[r2SCAN0] CdAl2GeSbAs3 (Cm, No. 8): theoretical band gap = 2.14 eV
[HISS+SOC] La4Se3SCl4 (Pm): theoretical band gap = 2.44 eV
[DFT-HSE06] Ta3Rh5 (Amm2): theoretical band gap = 0.00 eV
[DFT-HSE06] ordered GaP0.5Sb0.5 (P-4m2, No. 115): theoretical band gap = 0.86 eV
[DFT-HSE06] CsNaS (R-3m, No. 166): theoretical band gap = 2.78 eV
[OFR2] Ba2Ga (I4/mcm, No. 140): theoretical band gap = 0.00 eV
[B1WC] In2GaAlAs4 (I-42m), on the lattice of In2GaAlSb4 (remark: doubtful: the k-mesh, or the interpolation on it, may be too coarse): theoretical band gap = 0.29 eV
[HSE12s] PbTiO3 (R3m, No. 160): theoretical band gap = 3.52 eV
[r2SCAN+rVV10] LaYCu2O4 (P-3m1, No. 164): theoretical band gap = 2.92 eV
[DFT-HSE06] BaZnO2 (Cmcm, No. 63), +2% isotropic strain within the (010) plane: theoretical band gap = 3.77 eV
[rev-vdW-DF2] SnTe (Pnma, No. 62), external pressure of 1 GPa: theoretical band gap = 0.00 eV; vs lab value: SnTe (rock-salt, Fm-3m) at ambient pressure: band gap = 0.3 eV (0 K, direct)
[DFT-HSE06] Rb2PdAs2 (Cmcm, No. 63) (remark: doubtful: the k-points may have missed a band edge, or a crossing of bands): theoretical band gap = 1.68 eV
[DFT-HSE06] Mg2Hg2ZnTe5 (R3m, No. 160): theoretical band gap = 1.10 eV
[PBEsol+DMFT] TiVCo2P2 (P-4m2): theoretical band gap = 0.00 eV
[LDA+SOC] LaMg2Cu2 (I4/mmm, No. 139): theoretical band gap = 0.00 eV
[CAM-B3LYP] Na2Li2SnO4 (C2/m), +3% uniaxial strain along [100], other dimensions held: theoretical band gap = 6.74 eV
[SCAN+rVV10] ZrSn2S6 (R-3, No. 148), with the lattice vectors of ZrSn2Se6: theoretical band gap = 0.73 eV
[DFT-PBEsol] HgMg5S4Te2 (R3, No. 146): theoretical band gap = 1.35 eV
[DFT-HSE06] VNi6Bi (P4/mmm, No. 123), -2% isotropic strain within the (001) plane: theoretical band gap = 0.00 eV
[DFT-HSE06] AgIn5S4Se4 (P-42m, No. 111): theoretical band gap = 1.22 eV
[evGW@r2SCAN] CdSiF6 (R-3): theoretical band gap = 10.60 eV
[SCAN] Cs2Y2S3Te (P3m1), -4.5% biaxial strain in the (0001) plane, other dimensions held: theoretical band gap = 0.71 eV
[DFT-PBEsol] ordered In0.2Ga0.8P (R3m, No. 160): theoretical band gap = 1.10 eV
[DFT (LDA)] Ag2RhCu (P4mm, No. 99), with the lattice vectors of Ir2RhCu: theoretical band gap = 0.00 eV
[WC] Ti6PdIn (Pm-3, No. 200): theoretical band gap = 0.00 eV
[DFT-HSE06] ordered Mg0.5Zn0.5S (P3m1, No. 156): theoretical band gap = 3.69 eV
[DFT-HSE06] ordered CdS0.25Se0.75 (Pmn21, No. 31): theoretical band gap = 1.68 eV
[HISS] In3Ga2P2Sb3 (R3m, No. 160), with the lattice vectors of In3Al2P2Sb3: theoretical band gap = 0.00 eV
[DFT-HSE06] Mg2Cd3S4Se (Imm2, No. 44), with the lattice vectors of Mg2Zn3S4Se: theoretical band gap = 3.16 eV
[r2SCANh] CsHSe (R3m, No. 160): theoretical band gap = 3.79 eV
[HSE12] ScZn2SbS5O (P1, No. 1): theoretical band gap = 1.38 eV
[PBEsol+DMFT] D022 VAl3 (I4/mmm, No. 139), under +6.75% shear between [100] and [001]: theoretical band gap = 0.00 eV